Calculated properties

monoclinic GaCd$_{2}$AgSe$_{4}$ (space group Cm) | HSE06 with spin-orbit coupling where it matters, at 300 K | density-of-states mass of the holes in HSE06: 0.86 mₑ
orthorhombic CdBa$_{2}$Se$_{3}$ (space group Pnma) | HSE06 with spin-orbit coupling where it matters, at 300 K | density-of-states mass of the holes in HSE06: 0.87 mₑ
BaYAgSe3 (space group Cmcm) | HSE06 with spin-orbit coupling where it matters, at 300 K | density-of-states mass of the holes in HSE06: 0.54 mₑ
AgMg2InS4 (space group Pmn21), carriers: holes | HSE06 with spin-orbit coupling where it matters, at 300 K | density-of-states mass of the holes in HSE06: 2.16 mₑ